First-principles data

PBEsol on r2SCAN geometries run on Si(100)-(2×1):F with one F per dimer Si atom, recoil ejection of F from the surface, topmost F, bonded to 1 surface Si atom, initial velocity along the outward normal, 1.18 nm² supercell, T = 0 K (remark: the same calculation in r2SCAN missed its lab check on differences between elements' cohesive energies) finished: frozen-geometry removal energy E_rem of neutral F = 6.09 eV
r2SCAN+rVV10 run on t-phase ZrO₂ (P42/nmc) with 12.5 cation % Si filled layer by layer into adjacent cation planes stacked along [100] of the polar phase, fully relaxed Zr₂₈Si₄O₆₄ supercell (remark: the tetragonal cell is distorted, and is tetragonal only on average) finished: effective coordination number of silicon = 4.0, mean bond length around Si = 1.656 Å, effective coordination number of zirconium = 6.6, mean bond length around Zr = 2.145 Å, effective coordination number of oxygen = 2.7, mean bond length around O = 2.018 Å
B3LYP-D4/C-PCM with no outer waters run on aqueous species In(C₂H₂O₂S)(H₂O)₄⁺, distorted octahedral, singlet, ligand bound by 1 carboxyl O and 1 thiol S; ligand, in any protonation state: thioglycolate finished: d(In–O_carboxyl) = 2.175 Å, bond length from In to the ligand's thiol S = 2.436 Å, shortest In–OH2 bond length = 2.240 Å, d_max(In–OH2) = 2.293 Å
transition-state theory on r2SCAN+rVV10 run on amorphous Ta₂O₅ surface with an OH density of 4.7 nm⁻², reaction Ru(tmm)(CO)3 → Ru(tmm)(CO)2* + CO (Ru(tmm)(CO)3 = tricarbonyl(trimethylenemethane)ruthenium) at a full inhibitor layer of (dimethylamino)trimethylsilane (bound by SiMe3(NMe2) + H* → SiC3H9* + C2H7N; 3.9 per nm²), less one molecule per cell,, lateral cell area 1.27 nm², under 10 Pa of gas (remark: not checked against measurements; one patch of a glass that a learned potential made; the slab has a lower form; with estimated vibrations) finished: Arrhenius E_a of the reaction from the adsorbed state at 250 °C = 2.06 eV, log10 of the forward prefactor in s⁻¹ at 250 °C, with the adsorbed state as the initial state = 12.8, base-10 logarithm of the unimolecular rate constant from the adsorbed state in s⁻¹ at 250 °C = -7.1, base-10 logarithm of the reverse rate coefficient in s⁻¹ at 250 °C = 10.6, log10 of the reaction probability per surface collision at 250 °C = -21.1
RPBE on rescaled r2SCAN geometries run on Ru-Al compound RuAl (space group Pm-3m, #221), free-standing 0.45 nm thick (100) film, 3 atomic layers, symmetric Al termination finished: max. site magnetic moment = 0.13 Bohr magnetons, min. on-site moment μ_min (negative if antiparallel to μ_max) = 0.02 Bohr magnetons, net magnetic moment per 3-atom cell (sum of atomic moments) = 0.17 Bohr magnetons
r²SCAN run on amorphous In-Ga-Zn oxide (In:Ga:Zn = 4:1:1), In atom (bonded to 5 O; to 6 O without the defect; 2.55 Å from the defect) at an O vacancy holding one H (charge -1; as H on metal; the missing O was bonded to 3 In and 1 Zn; nearest metals Ga at 1.7 Å, In at 1.7 Å, In at 2.5 Å, In at 2.9 Å and Zn at 3.2 Å) (remark: such values missed their lab check, which had only other elements; a learned potential made the glass; metals trap two of the electrons, and in HSE06 such forms are almost never as stable as charge +1) finished: nuclear quadrupole interaction constant C_Q(¹¹⁵In) = 401 MHz, EFG tensor asymmetry = 0.48
r2SCAN+rVV10//rev-vdW-DF2 run on CF₃C(O)O on the (0001) surface of ruthenium (remark: the same calculation in rev-vdW-DF2 missed its lab check) finished: formation energy ΔE_f with respect to gaseous H₂O, CH₄, HF and H₂ = 3.40 eV
HSE06 run on 4H-CSi, vacant C site (VC), quasi-cubic (k) C site, total magnetic moment 1 μB for q = +1 and 0 μB for q = 0, metastable configuration for q = 0 (remark: such values missed their lab check) finished: emission linewidth at 0 K for electron capture by the +1 charge state = 0.40 eV, emission bandwidth at 0 K for hole capture by a center of charge 0 = 0.44 eV
RPBE//rev-vdW-DF2 run on the reaction Mo(CH2CHCCH2)* → Mo* + CH2CHCCH2* on Mo(110) (remark: a bond is so stretched that an adsorbate may be little more than its pieces) finished: E_TS − E_IS, with the adsorbed reactant as initial state = 0.19 eV
r2SCAN+rVV10//rev-vdW-DF2 run on decomposition CH₃O* → HCHO* + H* over Al-terminated γ-TiAl(110) (remark: not checked against measurements; the slab's lower magnetic state isn't used) finished: reaction energy with each species adsorbed separately = -0.14 eV
r²SCAN run on C (space group Fd-3m), Ag migration by the interstitial mechanism, path: the lowest for long-range travel, charge 0 (remark: a change of spin could lower the barrier; a rival form or path lies close; this method missed its lab check) finished: minimum eigenvalue of ΔP_ij = P_ij(saddle) − ⟨P_ij(ground state)⟩, averaged over orientations, P being the elastic dipole tensor (positive for expansion) = -27.1 eV, intermediate principal value of the saddle-point elastic dipole tensor relative to the orientation-averaged ground state (positive = expansive) = 15.5 eV, largest principal value of the saddle-point elastic dipole tensor relative to the orientationally averaged ground-state dipole tensor (positive for lattice expansion) = 16.0 eV
LAK run on Lu-Ir compound Lu₅Ir₃ (space group P6₃/mcm, #193), DFT-r2SCAN optimised crystal structure finished: ⟨v_F⟩ = 3.94 ×10⁵ m/s
transition-state theory on r2SCAN+rVV10 run on bare W(110) surface, reaction Hf(OtBu)4 → C16H35HfO4* + H* (by C-H scission; Hf(OtBu)4 = tetrakis(tert-butoxo)hafnium) at a full inhibitor layer of butanethiol (bound by BuSH → C4H9* + S* + ½ H2; 2.7 per nm²), less one molecule per cell,, lateral cell area 1.48 nm², under 10 Pa of gas (remark: not checked against measurements; with estimated vibrations) finished: Arrhenius E_a of the reaction from the adsorbed state at 250 °C = 0.58 eV, log10 of the forward prefactor in s⁻¹ at 250 °C, with the adsorbed state as the initial state = 9.7, base-10 logarithm of the unimolecular rate constant from the adsorbed state in s⁻¹ at 250 °C = 4.2, base-10 logarithm of the reverse rate coefficient in s⁻¹ at 250 °C = 2.0, log10 of the reaction probability per surface collision at 250 °C = -5.7
r2SCAN+rVV10 run on SrTiO₃ (perovskite, 8 f.u. cell, 2 La in place of Sr, 2 Sc in place of Ti), quasi-random site occupation (one cell), zero-stress geometry (remark: not checked against measurements) finished: formation energy relative to 0.75 perovskite SrTiO₃ + 0.25 perovskite LaScO₃ = 59.1 meV per formula unit
HSE06 on r2SCAN geometries run on a-InGaZnO₄, O atom (bonded to 1 In, 1 Ga and 2 Zn; 2.53 Å from the defect) at interstitial H (charge -1; as H on metal; nearest metals In at 1.8 Å, In at 2.0 Å, Ga at 2.7 Å, Zn at 2.7 Å and Zn at 3.0 Å) (remark: such values missed their lab check; a learned potential made the glass; usually not the lowest form at this charge; includes a lasting rearrangement of the glass) finished: electric quadrupole coupling constant C_Q of the O-17 nucleus = -2.46 MHz
r2SCAN+rVV10 run on amorphous hydrogenated silicon nitride (SiN:H) with 20 atomic percent hydrogen (simulation cell Si₄₄N₆₂H₂₆), reaction Si-H + H2O → Si-OH + H2 of one molecule with one Si-H bond, cleavage of one 1.48 Å bond chosen for a low-lying transition state, between an attacked Si bonded to 1 H and 3 N and a leaving H bonded to 1 Si (remark: this method missed its lab check on reaction energies; the glass is a bond-switching model) finished: Gibbs free energy of reaction at 25 °C with the byproduct released to the gas phase and each gas at 1 bar = -1.25 eV, Gibbs free energy of reaction at 400 °C with the byproduct released to the gas phase and each gas at 1 bar = -1.10 eV, Gibbs free energy of reaction at 900 °C with the byproduct released to the gas phase and each gas at 1 bar = -0.95 eV
ωB97M-V//ωB97X-D3(BJ) run on gas-phase dissociation SeH(vinyl)⁻ → SeH + C2H3⁻ (remark: not checked against measurements; the ion is at best metastable) finished: dissociation energy at 0 K = 1.56 eV
CCSD(T)//ωB97X-D3(BJ) run on the gas-phase ion-pair formation e⁻ + MeCN → CH2CN⁺ + H⁻ + e⁻, parent molecule: acetonitrile (remark: not checked against measurements) finished: thermochemical threshold at 0 K = 13.62 eV
scalar-relativistic r2SCAN run on isolated neutral S–Au atom pair, b = 0 trajectory on the lowest electronic state found, as a function of relative translational energy (remark: not checked against measurements) finished: internuclear separation at closest approach for E = 1 eV = 1.707 Å, internuclear separation at closest approach for E = 3 eV = 1.642 Å, internuclear separation at closest approach for E = 10 eV = 1.500 Å, internuclear separation at closest approach for E = 30 eV = 1.307 Å, internuclear separation at closest approach for E = 100 eV = 1.059 Å, internuclear separation at closest approach for E = 300 eV = 0.835 Å
CCSD(T)//ωB97X-D3(BJ) run on the gas-phase dissociative ionization e⁻ + AsH2(NHMe) → AsH2⁺ + NHMe + 2 e⁻ (remark: not checked against measurements) finished: thermochemical threshold at 0 K = 11.86 eV
transition-state theory on rev-vdW-DF2//r2SCAN+rVV10 run on bare Cu(111) surface, reaction Ru(EtCp)2 → Ru(EtCp)* + EtCp* (Ru(EtCp)2 = bis(ethylcyclopentadienyl)ruthenium) at a full inhibitor layer of butylphosphonic acid (bound by BuPO3H2 → PC4H10O3* + ½ H2; 5.4 per nm²), less one molecule per cell,, lateral cell area 1.48 nm², under 10 Pa of gas (remark: not checked against measurements; a surface atom is drawn up, over an unknown barrier; from a constrained structure, not a true saddle; the final products' energy is unknown; the inhibitors move aside, over an unknown barrier; the reference layer relaxed to a lower form; with estimated vibrations) finished: log10(r_net / s⁻¹) per site at 150 °C, competing reactions neglected = -41.7, log10(r_net / s⁻¹) per site at 250 °C, competing reactions neglected = -33.8, log10(r_net / s⁻¹) per site at 350 °C, competing reactions neglected = -28.5
DD-PBE0 run on F on O's site in amorphous In-Ga-Zn oxide (In:Ga:Zn = 3:1:1), at an O site originally bonded to Zn at 1.91 Å, In at 2.02 Å, In at 2.03 Å (remark: a learned potential made the glass; not checked against measurements; one site in one model; the ion has left its site, so it's more like an interstitial near a neutral vacancy; includes a lasting rearrangement of the glass) finished: transition level ε(+/-) measured down from the CBM = -0.83 eV
HSE06 ΔSCF on r2SCAN+rVV10 geometries run on amorphous Si3N4 with 4.3 NH2 and 4.3 NH per nm², Cl atom (bonded to Si; Cl-Si 2.20 Å; one of 2 alike) of intact adsorbed Si2Cl6, coverage 0.86 per nm² (remark: its lab check passed, but had no case like this; one small patch, and a learned potential made the glass; the surface is metastable, as it has a lower form) finished: Cl 2p3/2 core-level binding energy (CLBE, from the surface's pre-adsorption vacuum level, aligned to one measured peak) = 202.58 eV
ωB97M-V//ωB97X-D3(BJ) run on electron-induced ion-pair dissociation of gaseous FeF₂(CO) into CO⁺ and FeF₂⁻ (remark: not checked against measurements) finished: thermochemical threshold at 0 K = 13.13 eV